First-principles data

| compound | symmetry | case | functional | lattice constant a [Å] | lattice constant c [Å] | mean distance from the doped site to its 8 nearest neighbours [Å] | change in volume per atom [%] |
|---|---|---|---|---|---|---|---|
| CaY2Cu | P4/mmm | Li substituting for Cu, 1 in 8 | r²SCAN | 3.557 | 9.303 | 3.084 | 0.801 |